Computed values

Within optB88-vdW, Sn<sub>2</sub>PtIrMn<sub>2</sub> (P-4m2) (remark: doubtful: it includes the strain energy of another functional's geometry) is found to have a mixing energy relative to MnPtSn and MnIrSn in the F-43m structure of 1.241 meV per atom.